First-principles data

an O vacancy with added H near the interface of amorphous Al2O3 on β-Ga2O3(-201), 3.3 Å into the β-Ga2O3 from interface 1 by HSE06 (remark: one site in one model; the passivant doesn't stay bonded at the defect) => net spin moment, q = +2 1 μB, d(H–O), shortest bond of the H atom, q = +2 1.007 angstrom, IAO charge of the H atom, charge state +2 0.37 e, highest Hirshfeld atomic spin density, on Ga, q = +2 0.45 μB
CoSi<sub>2</sub>(111) with Si–Co–Si trilayer termination and 0.9 I atoms nm⁻² adsorbed on the initially clean surface, reaction 1/2 I2(g) → I(surface), surface area of 1.10 nm² per cell by r²SCAN+rVV10 (remark: not checked against measurements) => mean energy of reaction for building up this coverage from zero -1.66 eV
surface of dried amorphous SiO<sub>2</sub>, with exposed Si atoms under strain and 1.4 free OH per square nanometre, C atom (in C4H10N; bonded to 3 H and C; one of 2 alike) of reacted SiH2(NEt2)2 (split into C4H12NSi (on O) and C4H10N (on Si)), θ = 0.69 nm⁻² by HSE06 ΔSCF on r²SCAN+rVV10 geometries (remark: not checked against measurements; one small patch, and a learned potential made the glass; the surface is metastable, as it has a lower form; other products may be lower) => carbon 1s binding-energy shift relative to gas-phase SiH2[N(C2H5)2]2 C bonded to 3 H and C 0.04 eV
amorphous Ga-Zn mixed oxide with a molar Ga-to-Zn ratio of 1:2, Zn atom (bonded to 4 O at 1.88 to 2.10 Å) (the lower in coupling of 2 such), pristine, quenched model 7 by r²SCAN with semicore states (remark: such values missed their lab check; a learned potential made the glass) => ⁶⁷Zn quadrupole coupling constant (C_Q) 21.6 MHz
H-terminated Ge(100)-(2×1) (one H per dimer atom), etch step (*Ge)2(*GeH)GeF + HCl(g) → (*Ge)2GeClF + *GeH2 (HCl breaking the Ge-Ge dimer bond), simulation cell of 1.28 nm² by rev-vdW-DF2//r²SCAN+rVV10 (remark: r2SCAN+rVV10 missed its lab check on barriers) => barrier height ΔE‡ above the adsorbed pre-reaction complex 1.30 eV
Cu [Fm-3m], Br trapped at a vacancy, Br next to 12 Cu, including the vacancy's formation, Br taken from HBr with release of H2 by RPBE on rescaled r²SCAN geometries (remark: not checked against measurements) => dissolution energy neglecting zero-point vibrations 2.69 eV, ZPE-corrected solution energy (ZPE from r2SCAN) 2.68 eV
the reaction CHCHCHCHCHC* → CHCCHCHCHC* + H* on Pt(111) by optB88-vdW//rev-vdW-DF2 (remark: the same calculation in rev-vdW-DF2 missed its lab check) => reaction barrier measured from the adsorbed reactant 0.81 eV
α-MoO<sub>3</sub>(010) (initially bare) at a coverage of 1.5 HCl/nm², surface area of 1.29 nm² per cell by r²SCAN+rVV10 (remark: the slab may be too thin) => broken backbonds per supercell 0
AlH(CH<sub>3</sub>)Cl* fragmentation step giving AlHCl* + CH<sub>3</sub>* on a RuAl(110) slab with an Al/Ru mixed termination by optB88-vdW//rev-vdW-DF2 (remark: this method puts whole depositions too far uphill) => surface reaction energy ΔE, each adsorbate in its own cell -0.03 eV
bare Ir(111), ordered monolayer of the carboxylic acid C12H24O2 (R-COOH → RCOO* + ½ H2, R = undecyl), 5.24 molecules per nm², 1 per cell by rev-vdW-DF2 (remark: not checked against measurements) => bare-surface work function Φ<sub>0</sub> 5.79 eV
amorphous Ga-Zn mixed oxide with a molar Ga-to-Zn ratio of 5:1, Ga atom (bonded to 5 O at 1.85 to 2.05 Å), pristine, quenched model 6 by r²SCAN with semicore states (remark: such values missed their lab check; a learned potential made the glass) => C_Q (e²qQ/h) of ⁷¹Ga -15.7 MHz
V_O near the Al<sub>2</sub>O<sub>3</sub>/Al<sub>0.25</sub>Ga<sub>0.75</sub>N(0001) interface, 1.1 Å into the amorphous Al2O3 from interface 1, the Ga face, (0001), of Al0.25Ga0.75N against Al2O3, total charge 0, reaction: the O vacancy + H2 → 2 H on its cations by HISS + transition-state theory with a kT/h prefactor (remark: one path at one site in one model; not checked against measurements) => log10(k<sub>forward</sub> [s⁻¹]), ZPE included, at 125 °C 10.8, log10(k<sub>forward</sub> [s⁻¹]), ZPE included, at 400 °C 11.9, log10 of the ZPE-corrected reverse rate constant in s⁻¹ at 125 °C -16.9, log10 of the ZPE-corrected reverse rate constant in s⁻¹ at 400 °C -4.5
WZ Zn<sub>0.67</sub>Mg<sub>0.33</sub>O(0001) between N-terminated MoN(0001) plates with no voltage across them, 8 cation layers, chemically ordered alloy with zigzag chains of the minority cation, NiAs-structured MoN strained to fit the film, sharp single-domain model, layers numbered in the direction of the polarization by r²SCAN+rVV10 (remark: not checked against measurements; an electrode reconstructed) => out-of-plane component of the cation–anion relative polar displacement for cation layer 1 0.15 angstrom, out-of-plane component of the cation–anion relative polar displacement for cation layer 2 0.49 angstrom, out-of-plane component of the cation–anion relative polar displacement for cation layer 3 0.57 angstrom, out-of-plane component of the cation–anion relative polar displacement for cation layer 4 0.59 angstrom, out-of-plane component of the cation–anion relative polar displacement for cation layer 5 0.59 angstrom, out-of-plane component of the cation–anion relative polar displacement for cation layer 6 0.59 angstrom
Sr-substituted polar orthorhombic HfO<sub>2</sub> with Sr on 3.12% of cation sites and 1.56% of the O sites vacant to compensate it, (001) film, +2% biaxial strain, Hf<sub>31</sub>SrO<sub>63</sub> SQS cell, homogeneous polarization switching via the tetragonal phase by PBEsol (remark: not checked against measurements; the tetragonal structure is no minimum here, so the path may pass by others) => end-point energy difference of the switching path (final minus initial) at fixed dopant arrangement 19.6 meV per formula unit, spontaneous polarization P<sub>s</sub> (half the switched charge along c) 42.6 μC/cm²
[1-210] symmetric tilt grain boundary with boundary plane (10-16) in hcp Hf by r²SCAN + Landauer transport (remark: this method missed its lab check; may not be converged) => RA product 3.32 fΩ m², average probability of electron reflection 65.6 %, Landauer G/A 0.1976 ×10¹⁵ S/m²
ZrO<sub>2</sub>(-111) (monoclinic, hydroxylated, bridging OH at 4.5 nm⁻²), O atom (bonded to C, and to Zr of the surface) of intact adsorbed tBuCOOH, θ = 0.75 nm⁻² by r²SCAN ΔSCF on r²SCAN+rVV10 geometries (remark: not checked against measurements; at best metastable, as a reacted form is lower) => core-level O 1s binding-energy shift (relative to O bonded to C in gaseous tBuCOOH) -0.69 eV, initial-state part of the O 1s shift (relative to O bonded to C in gaseous tBuCOOH) 0.77 eV, final-state (screening) part of the O 1s shift (relative to O bonded to C in gaseous tBuCOOH) -1.46 eV
ferroelectric orthorhombic HfO<sub>2</sub>, nitrogen-fluorine pair (N<sub>O</sub>–F<sub>O</sub>), charge -1, spin 1/2, on the O site with 3 Hf at a mean 2.10 Å and the O site with 4 Hf at a mean 2.18 Å, about C1 symmetry, nucleus: F with 3 Hf at 2.15 to 2.31 Å, part of the defect, 2.15 Å from the atom with the most spin by r²SCAN on HSE06 geometries (remark: this charge is never the stable one; the electron may be partly the host's own; in a test radical the isotropic part was over 25% off the all-electron value) => isotropic part of the fluorine-19 hyperfine coupling 2.24 MHz, ¹⁹F axial hyperfine parameter (A∥ − a<sub>iso</sub>)/2 4.48 MHz
bare GaAs(110), O atom (bonded to H and O) of intact adsorbed H2O2, coverage 0.74 per nm² by HSE06 ΔSCF on r²SCAN+rVV10 geometries (remark: its lab check passed, but had no case like this; at best metastable, as a reacted form is lower; less sure, as electrons probably drifted into a level that the hole pulls down) => BE(O 1s) relative to E<sub>vac</sub> of the surface prior to adsorption (single-line experimental calibration) 538.09 eV
amorphous In-Ga-Zn oxide (In:Ga:Zn = 1:2:1), Zn atom (neighbours O at 1.91, 1.96, 2.04 and 2.05 Å; nearest metal Ga at 2.98 Å; 2.41 Å from the defect) at interstitial H (charge +1; as a hydroxyl; nearest metals Zn at 2.4 Å, Ga at 2.5 Å, In at 2.7 Å, Zn at 2.8 Å and Zn at 2.9 Å) by r²SCAN (remark: such values missed their lab check; a learned potential made the glass) => ⁶⁷Zn quadrupole coupling constant (C_Q) 26.5 MHz, asymmetry parameter η of the electric field gradient tensor 0.45
Ru(0001) surface with a monolayer of hydrogen adsorbed at fcc hollow sites, Si atom (bonded to 2 F and H, and to 3 Ru of the surface) of intact adsorbed SiF2, θ = 0.99 nm⁻² by r²SCAN+rVV10 (remark: a bond of the surface opens) => d(Si–F) 1.59 angstrom, d(Si–H) 1.71 angstrom, minimum Si–Ru bond distance to the substrate 2.31 angstrom, maximum Si–Ru bond distance to the substrate 2.92 angstrom, z coordinate relative to the highest non-hydrogen atom of the slab without adsorbate 2.1 angstrom
NbBr5 adsorbed on Si-terminated NbSi2(10-12) precovered with 5.2 I per nm², 1.53 nm² cell by RPBE//rev-vdW-DF2 (remark: the same calculation in rev-vdW-DF2 missed its lab check on clean surfaces; an adsorbed state may be short-lived) => adsorption energy, with more negative values meaning stronger binding 0.24 eV
a-InGaZnO (In:Ga:Zn = 2:1:3), O atom (bonded to 3 In and 1 Zn; 3.13 Å from the defect) at interstitial H (charge +1; as a hydroxyl; nearest metals Zn at 2.3 Å, Zn at 2.5 Å, Zn at 2.5 Å, Zn at 2.6 Å and Ga at 2.8 Å) by HSE06 on r²SCAN geometries (remark: such values missed their lab check; a learned potential made the glass) => ¹⁷O quadrupole coupling C_Q (eQV_zz/h) 3.96 MHz
F diffusion along the Σ5 (001) twist grain boundary in bcc W by r²SCAN (remark: this method missed its lab check) => solute segregation energy from the preferred site in bulk tungsten (negative for binding) -3.20 eV
β-phase Si<sub>3</sub>N<sub>4</sub> (0001) surface with areal densities of 6.0 NH<sub>2</sub>/nm² and 6.0 NH/nm², loss peak (mostly the bend of NH bonded to two Si) in the infrared difference spectrum (after less before, reacting groups only, field normal to the surface, 20 cm-1 line width) of the step N-H* + SiCl4 → N-SiCl3* + HCl, in-plane cell area of 1.5 nm² by r²SCAN+rVV10 (remark: such values missed their lab check in r2SCAN+rVV10; the product may have lower forms) => wave number (harmonic) 1220 cm⁻¹